First-principles data

With GGA-PBEsol, we obtain for a neutral K vacancy (3-fold site) in Cs3RbK2Bi2 in P3m1 (32-atom cell) a density of states N(E) averaged over approximately E$_F$ ± 0.4 eV of 1.050 states/eV per atom. With optB88-vdW, we obtain for ordered In$_{0.2}$Al$_{0.8}$P$_{0.4}$Sb$_{0.6}$ in Cm (remark: doubtful: it includes the strain energy of another functional's geometry) a heat of formation of -0.36 eV per atom. Calculations on a Nb dopant on a Ta site ($\mathrm{Nb_{Ta}}$) in TiTaMo$_2$ in P4/mmm (1 in 8) with r²SCAN yield an energy of substitution of 0.08 eV. With AM05, we obtain for a N dopant on a C site ($\mathrm{N_{C}}$) (3-fold site) in Y$_2$Cr$_2$C$_3$ in C2/m (1 in 12) a density of states N(E) averaged over approximately E$_F$ ± 0.4 eV of 0.624 states/eV per atom. With r²SCAN, we obtain for CuMo$_7$N$_8$ in P3m1 (close pair) a density of states N(E) averaged over approximately E$_F$ ± 0.4 eV of 0.357 states/eV per atom and a defect–defect interaction energy (negative if attractive) of -0.391 eV. With PET-OMat-S (machine-learned potential), we obtain for a Pt dopant on a Fe site ($\mathrm{Pt_{Fe}}$) in Ta$_4$FeP in P4/mcc (1 in 4) an energy of substitution of -0.58 eV. With r²SCAN, we obtain for a Br dopant on a Cl site ($\mathrm{Br_{Cl}}$) in a sheet of CoO$_8$Cl$_2$ (1 in 6) a unit cell dimension a of 4.836 angstrom, a vertical height h between the lowest and highest atoms of 6.574 angstrom, an average distance from the dopant site to its 4 nearest neighbors of 1.635 angstrom and a relative change in area per atom of 1.477 %. Calculations on a Mg dopant on a Zn site ($\mathrm{Mg_{Zn}}$) (site 2 of 2) in Hf$_2$Zn$_3$Ga in Fmmm (1 in 18) with r²SCAN yield an energy of substitution of 0.96 eV. With r2SCAN+D3(BJ), we obtain for a sheet of TiAsS4 in P2/m (1 layer) a work function Φ of 6.16 eV. With HISS, we obtain for the (100) Sr$_4$Sb$_2$N surface in I4/mmm (7.5 Å film) a work function Φ of 3.25 eV. Calculations on a Ta dopant on an Y site ($\mathrm{Ta_{Y}}$) in YNiGe in Pnma (1 in 8) with HSE06 yield an energy of substitution of 1.69 eV. With HSE06, we obtain for Y$_3$As$_2$PO$_{12}$ in C222 an average volume per atom of 21.9 A^3/atom. Calculations on Ge$_7$S$_2$SeTe$_4$ in Cm with HISS yield a calculated widest gap in the density of states around E$_F$ of 0.391 eV and a calculated gap between the highest occupied and lowest unoccupied levels of 0.391 eV. Calculations on an Au dopant on a Rh site ($\mathrm{Au_{Rh}}$) (next to 9 Rh and 3 Ru) in Ru$_7$Rh$_5$ in P$\bar{6}$m2 (20% Au) with r²SCAN yield a density of states N(E) averaged over approximately E$_F$ ± 0.4 eV of 1.011 states/eV per atom. With rMS-RPBEl, we obtain for the (001) MgAg$_3$ZnGa surface in P2$_1$/m (8.9 Å film) (remark: doubtful: it includes the strain energy of another functional's geometry) a γ$_{surf}$ of 0.73 J/m². With GGA-PBEsol, we obtain for the (110) Ra$_2$PbTeO$_6$ surface in Fm$\bar{3}$m (9.2 Å film) an ionization potential of 4.85 eV.